[rVV10] Al3InO4Cl4 (Fmm2): conduction-band effective mass = 0.42 m_0
[r²SCAN] BaSr2Y (P4/mmm) (remark: without LO-TO splitting): highest Γ-point phonon frequency = 117 cm^-1
[r²SCAN] calcium copper arsenide CaCuAs (P63/mmc): cell volume per atom = 19.9 Å³/atom
[PET-MAD-S 1.6 (machine-learned potential)] Hf2CAs (R3m): formation enthalpy = -1.13 eV/atom
[MGGAC] FePdCu2 (P4mm), +1% uniaxial strain along [100]: average DOS within approximately ±0.2 eV of the Fermi level = 0.511 states/eV per atom, mean Fermi velocity ⟨vF⟩ = 4.820 10⁵ m/s, spin polarization near the Fermi level = -45.83 %, largest local spin magnetic moment μ_spin = 3.199 Bohr magnetons
[HSE] Zr4CoPd (P4/mmm) (remark: doubtful): cell volume per atom = 19.5 Å³/atom
[PET-MAD-S 1.6 (machine-learned potential)] SnZn3Se2STe (Cm): cell volume per atom = 25.4 Å³/atom
[HSE] intermetallic BaZnIn (C2/m): cell volume per atom = 30.2 Å³/atom